1. bare CoSi2(111), ending in a Si-Co-Si trilayer, surface Co atom (bonded to 7 Si, and to Ga of the adsorbate; 0.5 Å below the adsorbate-free surface's top heavy atom) beside intact adsorbed GaCl3, coverage 0.91 per nm²: r²SCAN+rVV10 (remark: partly dissociated, with a bond stretched by over 18%; at best metastable, as a reacted form is lower) smallest bonded Co–Si distance 2.28 Å, longest Co–Si bond length 2.37 Å, bond length between surface Co and adsorbate Ga 2.30 Å